Calculated properties

1. tetragonal NbP [I41md], uniaxial strain ε = -1.5% along [001]: DFT (PBE) volume 15.9 A^3/atom
2. CrWN2 [P-3m1], +1% uniaxial strain along [0001]: SevenNet-l3i5 (machine-learned potential) volume 9.2 A^3/atom
3. rhombohedral HgZn2O3 [R3], (0001) plane strained biaxially by +2.4%: vdW-DF-C09 volume 13.8 A^3/atom
4. rhombohedral InAlO3 [R32]: MACE-MPA-0 (machine-learned potential) (remark: without LO-TO splitting) ω_max(Γ) 654 cm-1